DFT results

r2SCAN meta-GGA gives NiCu5 (space group P-3m1) an enthalpy of formation of 0.01 eV per atom.
r²SCAN+rVV10 gives C4H24Cl2N8NiO8Te4 (space group P-1) (remark: doubtful: it includes the strain energy of another functional's geometry) an enthalpy of formation of -0.28 eV per atom.